## orthorhombic CaN2Si (space group Pna21), gap: HSE06, wavelength: 589, thickness: 500
r2SCAN+rVV10 with independent particles and HSE06's gap results
variation of the optical absorption onset with polarisation: 0.05 eV
optical absorption coefficient α at 589 nm: 0.00 per μm
high-frequency dielectric constant ε_∞ in the independent-particle approximation: 4.25
V_d: 34.0

## BaY2Se4 (space group Pnma)
an independent-particle absorption spectrum (r2SCAN+rVV10, shifted to HSE06's gap) results
variation of the optical absorption onset with polarisation: 0.50 eV

## tetragonal FHg (space group I4/mmm)
r2SCAN with independent particles and HSE06's gap results
variation of the optical absorption onset with polarisation: 0.71 eV

## monoclinic Cs2S6Sn3 (space group C2/m), gap: HSE06, wavelength: 490, thickness: 500
r2SCAN with independent particles and HSE06's gap results
variation of the optical absorption onset with polarisation: 0.08 eV
optical absorption coefficient α at 490 nm: 0.00 per μm
theoretical maximum solar cell efficiency for a film 500 nm thick: 20.2 %
high-frequency dielectric constant ε_∞ in the independent-particle approximation: 6.76